Computed values

Q: What does hybrid DFT (HSE06) give for a Cd atom occupying a Nb lattice site (12-fold site) in Nb3B2 [#127] (1 of 18 replaced)?
A: The density of states within about 0.4 eV of the Fermi level is 0.254 states/eV per atom.

Task: estimate the hybrid DFT (HSE06) result for the (11-20) surface of PtPd2Ge4 [R-3m] (9.8 Å film).
Answer: work function 4.7 eV

Task: estimate the optB88-vdW result for a neutral Ge-on-Si antisite (site 1 of 5) in Ru8GeSi7 [P4/mmm] (32-atom cell, from the pure elements) (remark: doubtful: it includes the strain energy of another functional's geometry).
Answer: formation energy 0.9 eV

Q: What does PBEsol+D3(BJ) give for a Sb atom occupying an As lattice site (6-fold site) in As2SSe2 [#12] (1 of 12 replaced)?
A: The computed widest gap near the Fermi level is 0.453 eV and the computed gap between filled and empty levels is 0.453 eV.
In experiments on undoped As2SSe2 (amorphous), the optical gap is 1.62 eV (298 K, photon energy where absorption coefficient is about 8 cm-1, optical transmission).

Q: What does DFT-PBEsol give for Ir2Co5 [R-3m]?
A: The lattice constant a is 2.585 Å and the lattice constant c is 42.75 Å.

Task: estimate the r2SCAN+SOC result for the (11-20) surface of CsLiTlBi [R3m] (4.9 Å film) (remark: doubtful: it includes the strain energy of another functional's geometry).
Answer: surface energy 0.3 J/m2

Q: What does hybrid DFT (HSE06) give for the (110) surface of SnGe3 [I-42d] (4.2 Å film, hydrogen-capped)?
A: The ionization energy is 5.2 eV.

Q: What does PET-OMAD-S (machine-learned potential) give for GaAlAs2 (100) [#44] (d_slab = 3.7 Å)?
A: The surface energy is 0.3 J/m2.